Simulation summary

Crystal; Symmetry; Case; Theory; Remark; Result
Au2InSn; Pmmn; (100) facet, 8.5 Å film; r2SCAN+SOC; -; density of electronic states g(E) within roughly 0.2 eV on either side of the Fermi level 0.437 states/eV per atom
wolframite-type ScNbO4; P2/c; Y substituting for Nb, 1 in 4; TM; -; "cell spin magnetic moment 1.999 μ_B; highest spin magnetic moment among all atomic sites 0.274 μ_B"
In3Pt7; P-1; gold atom occupying a platinum lattice site (site 1 of 4), 1 in 21; optPBE-vdW; -; density of electronic states g(E) within roughly 0.4 eV on either side of the Fermi level 0.497 states/eV per atom
Rb2NaRhBr6; P-3m1; neutral F interstitial, 30-atom cell; DD-PBE0; -; "computed widest gap in the density of states around E_F 2.674 eV; computed ε(lowest unoccupied) − ε(highest occupied) 0.871 eV; cell spin magnetic moment 1 μ_B; highest spin magnetic moment among all atomic sites 0.287 μ_B"
C2Mn2Sr; I4/mmm; -; DFT (r2SCAN); -; mean atomic volume 13.5 Å³/atom
SiSn; Pnnm; (100) surface, 12.0 Å film, hydrogen-capped; hybrid DFT (HSE06); -; "z_max − z_min of the non-H nuclei in the slab 10.70 Å; minimum interatomic distance excluding H atoms 2.337 Å"
ScTeY; P4/nmm; (100) facet, 12.6 Å film; hybrid DFT (HSE06); doubtful: it includes the strain energy of another functional's geometry; specific surface energy 0.85 J/m²
Hf3NZr6; Cmc21; carbon atom occupying a nitrogen lattice site, 1 in 4; DFT (r2SCAN); -; "lattice parameter along the a axis 9.732 Å; b 16.96 Å; c lattice constant 5.151 Å; ⟨d⟩ from the doped site to its 6 NNs 2.261 Å; relative variation of the volume per atom 0.396 %"
CuMoTi6; I4/mmm; neutral copper vacancy defect, 32-atom cell, from the pure elements; optPBE-vdW; doubtful: it includes the strain energy of another functional's geometry; formation energy E_f 1.52 eV
AsGeNiZr; P4/nmm; (100) facet, 7.4 Å film; r2SCAN+rVV10; -; workfunction 4.54 eV
MgScZr2; Pmm2; (110) facet, 5.1 Å film; DFT (PBEsol); -; density of electronic states g(E) within roughly 0.2 eV on either side of the Fermi level 1.252 states/eV per atom
AlCo2Mo; P4/mmm; neutral molybdenum vacancy defect, 32-atom cell; hybrid DFT (HSE06); -; density of electronic states g(E) within roughly 0.4 eV on either side of the Fermi level 0.387 states/eV per atom
AsCaLaSe; R3m; (11-20) facet, 10.7 Å film; BEEF-vdW; doubtful: it includes the strain energy of another functional's geometry; specific surface energy 1.00 J/m²
C4HfNZr4; I4/mmm; -; MACE-MPA-0 (machine-learned potential); -; "c44 186.4 GPa; Poisson's ratio ν_H in the Hill approximation 0.213; longitudinal wave velocity of the polycrystalline aggregate 8.210 km s⁻¹; polycrystalline shear wave velocity 4.955 km s⁻¹; Θ_D (elastic) 696.1 K"
RuSn3Sr; I4mm; (100) facet, 4.8 Å film; hybrid DFT (HSE06); -; density of electronic states g(E) within roughly 0.2 eV on either side of the Fermi level 0.565 states/eV per atom
Rb2SnSrTe4; I-42m; (001) facet, 15.9 Å film; hybrid DFT (HSE06); -; "average nearest-neighbor distance ⟨d_NN⟩ 3.037 Å; film thickness (nucleus to nucleus) 15.33 Å; min. internuclear distance 2.749 Å"